1. InGaZnO<sub>4</sub> (amorphous, quench rate = 3 K/ps), O atom (bonded to 1 In, 2 Ga and 1 Zn; to 1 In, 1 Ga and 1 Zn without the defect; 3.46 Å from the defect) at an O vacancy (charge +2; the missing O was bonded to 1 In, 1 Ga and 2 Zn; nearest metals Zn at 1.8 Å, Zn at 1.8 Å, Ga at 2.7 Å, In at 3.0 Å and Zn at 3.0 Å): LAK on r²SCAN geometries (remark: such values missed their lab check; a learned potential made the glass; includes a lasting rearrangement of the glass) ¹⁷O C_Q -1.82 MHz